DFT results

compound	system	theory	remark	log10 of the uptake rate on Mo(110) over that on AlN (250 °C)
bare Mo(110) versus AlN(0001), with NH2 on three in four of the top Al atoms and NH3 on the rest	initial uptake of MoCl5 after the inhibitor butanal (100 Pa; a full layer wherever it stays), precursor at 10 Pa	transition-state theory on r2SCAN+rVV10 (no better than guessing on published processes)	this method missed its lab check on sticking probabilities; first steps on ideal surfaces, not a film's selectivity; this approach missed its lab check on selectivity; uptake on AlN is rough; uptake on Mo(110) is rough	2.6